Simulation summary

Formula; Symmetry; Case; Method; Result
Zr6GeSb2; P-6; -; DFT-r2SCAN; "density of states within about 0.4 eV of the Fermi level 0.561 states/eV per atom; energy relative to the P-62m order with 50% unlike pairs 77.31 meV/atom"
W6Mo3Cr3C7N5; P1; biaxial ε∥ = +1%, (001) plane; DFT-PBEsol; "density of states within about 0.4 eV of the Fermi level 0.338 states/eV per atom; energy relative to the unstrained cell 4.574 meV/atom; mean in-plane stress, positive in tension 7.489 GPa"
Cs2TiF2Br4; C2/m; -; HSE06+BSE; "binding energy of the lowest direct exciton 1.854 eV; energy of the lowest bright exciton 1.268 eV"
CdCoO2 (cadmium cobalt oxide); P4/mmm; -; DFT-HSE06; magnetic moment 0.8 μB/atom